## Ag3Cu2In (space group P-6m2)
PBEsol results
(ρλ)_c: 11.94 10⁻¹⁶ Ω m²

## ordered Sr0.5Ca0.5PtGa (space group P-3m1)
r2SCAN results
(ρλ)_c: 30.92 10⁻¹⁶ Ω m²

## Nb2AlC (space group R-3m)
PBEsol results
(ρλ)_c: 13.21 10⁻¹⁶ Ω m²

## Ta2Ru (space group I4/mcm)
r2SCAN results
(ρλ)_c: 12.26 10⁻¹⁶ Ω m²

## TaWMo3 (space group I4mm)
r2SCAN results
(ρλ)_c: 11.75 10⁻¹⁶ Ω m²

## Mg5Li (space group P-62m), on the lattice of Mg5Zn
r2SCAN results
(ρλ)_c: 12.52 10⁻¹⁶ Ω m²

## Sc2Sb (space group P4/nmm)
PBEsol results
(ρλ)_c: 86.66 10⁻¹⁶ Ω m²

## RuSn2 (space group I4/mcm)
r2SCAN results
(ρλ)_c: 13.59 10⁻¹⁶ Ω m²

## RuRh2Ga3 (space group P4/mmm)
r2SCAN results
(ρλ)_c: 17.46 10⁻¹⁶ Ω m²

## TaSn (space group P6/mmm)
PBEsol results
(ρλ)_c: 45.31 10⁻¹⁶ Ω m²

## Hf2C (space group P4_2/mnm)
r2SCAN results
(ρλ)_c: 9.724 10⁻¹⁶ Ω m²

## TiPtCu (space group P4/nmm), on the lattice of TiPtAu
r2SCAN results
(ρλ)_c: 25.49 10⁻¹⁶ Ω m²

## CuNiIn3 (space group P3m1), on the lattice of PdNiIn3
r2SCAN results
(ρλ)_c: 21.74 10⁻¹⁶ Ω m²

## Mg3AgZn2 (space group P4/mmm)
r2SCAN results
(ρλ)_c: 11.96 10⁻¹⁶ Ω m²

## Hf2V3Co (space group R-3m)
r2SCAN results
(ρλ)_c: 17.32 10⁻¹⁶ Ω m²

## Nb5Ru (space group P4/mmm)
r2SCAN results
(ρλ)_c: 13.80 10⁻¹⁶ Ω m²

## Rh2CuAl3 (space group P-3m1)
r2SCAN results
(ρλ)_c: 8.754 10⁻¹⁶ Ω m²

## Zr2Ta2Rh (space group I4/mmm)
r2SCAN results
(ρλ)_c: 20.33 10⁻¹⁶ Ω m²

## Hf3C2 (space group R-3m)
r2SCAN results
(ρλ)_c: 23.47 10⁻¹⁶ Ω m²

## Hf2Ta3Rh (space group R-3m)
r2SCAN results
(ρλ)_c: 16.41 10⁻¹⁶ Ω m²

## NiAu3 (space group P4/mmm)
PBEsol results
(ρλ)_c: 10.07 10⁻¹⁶ Ω m²

## In3S (space group R-3m)
r2SCAN results
(ρλ)_c: 15.00 10⁻¹⁶ Ω m²

## IrCuMg4 (space group P4/mmm)
PBEsol results
(ρλ)_c: 13.71 10⁻¹⁶ Ω m²

## BaRuCuGe2 (space group I-4m2)
r2SCAN results
(ρλ)_c: 101.0 10⁻¹⁶ Ω m²

## BaMgAg2In2 (space group P-3m1)
PBEsol results
(ρλ)_c: 48.17 10⁻¹⁶ Ω m²

## Hf4PdCu (space group P4/mmm)
r2SCAN results
(ρλ)_c: 37.95 10⁻¹⁶ Ω m²

## TaVAl2 (space group P4/mmm)
PBEsol results
(ρλ)_c: 8.867 10⁻¹⁶ Ω m²

## Nb5Cu (space group P4/mmm)
PBEsol results
(ρλ)_c: 10.85 10⁻¹⁶ Ω m²

## HfZrCSe (space group R3m), on the lattice of HfZrCS
PBEsol results
(ρλ)_c: 148.3 10⁻¹⁶ Ω m²

## BaPd2Ge (space group R-3m)
r2SCAN results
(ρλ)_c: 122.2 10⁻¹⁶ Ω m²

## Sc2AuO2 (space group I4/mmm)
r2SCAN results
(ρλ)_c: 1279 10⁻¹⁶ Ω m²

## MgLaRu2Ge2 (space group P4mm)
r2SCAN results
(ρλ)_c: 36.59 10⁻¹⁶ Ω m²